When the (110) facet of lanthanum(III) molybdate [No. 15] (O-terminated, with a half layer of O, MoO, a half layer of O and O beneath, from the bulk band edges) is calculated with r2SCAN, the EA is 4.42 eV.
We ran HSE06 on the (010) surface of Y2SiO5 [P21/c] (ending in O over Y2O2, from the bulk band edges) and found that its EA is 1.09 eV.
We ran HSE06 on the (10-11) surface of CsMgH3 [R-3m] (ending in Cs over H, from the bulk band edges) and found that its EA is 0.87 eV.
When the (10-3) facet of calcium pyroborate [No. 14] (terminated by O (out of CaBO4), with CaBO3 (out of CaBO4) and CaBO beneath, from the bulk band edges) is calculated with r2SCAN, the EA is 0.66 eV.
When the (102) facet of ditellurium pentoxide [No. 4] (terminated by O (out of TeO), with Te (out of TeO), O (out of 3 O), O (out of TeO), Te (out of TeO), 2 O (out of 3 O), O (out of TeO), Te (out of TeO) and 3 O beneath, from the bulk band edges) is calculated with r2SCAN, the EA is 5.30 eV.
When the (010) surface of SrTaF7 [P21/m] (ending in F over F and SrTaF3, from the bulk band edges) is calculated with r2SCAN, the EA is 3.60 eV.
We ran r²SCAN+rVV10 on the (010) facet of CdSeTeZn [No. 9] (ZnSe-terminated, with CdTe beneath, from the bulk band edges) and found that its EA is 4.34 eV.
When the (11-20) facet of phase II cesium nitrate (O-terminated, with 2 O and Cs3N3O2 beneath, from the bulk band edges) is calculated with HSE06, the EA is 1.71 eV.
When the (010) facet of BaC2N4Zn [No. 61] (ZnN2-terminated, with C beneath, from the bulk band edges) is calculated with HSE06, the EA is 1.21 eV.
When the (101) surface of Ag2CdGeS4 [I-42m] (ending in half a plane of Cd over S, from the bulk band edges) is calculated with r2SCAN, the EA is 4.71 eV.
We ran HSE06 on the (011) facet of LaNiO4 [No. 2] (O-terminated, with LaNi beneath, from the bulk band edges) and found that its EA is 3.70 eV.
We ran r²SCAN+rVV10 on the (110) surface of MgHgSn2As4 [I-4] (ending in HgSnAs2 over MgSnAs2, from the bulk band edges) and found that its EA is 5.08 eV.
When the (10-1) facet of Bi2ClInS4 [No. 12] (S-terminated, with S and Bi beneath, from the bulk band edges) is calculated with r²SCAN+rVV10, the EA is 4.90 eV.
When the (010) facet of fenaksite (FeKNaO10Si4) (terminated by O (out of 3 O), with Si, 2 O (out of 3 O) and KO2 beneath, from the bulk band edges) is calculated with r²SCAN+U, the EA is 1.95 eV.
We ran r²SCAN+rVV10 on the (01-12) facet of BaC2F2O6Pb2 [No. 166] (F-terminated, with PbO and C beneath, from the bulk band edges) and found that its EA is 1.85 eV.
We ran HSE06 on the (001) facet of alpha-iron tetraphosphide (terminated by a half layer of P, with P, 2 P and Fe beneath, from the bulk band edges) and found that its EA is 3.85 eV.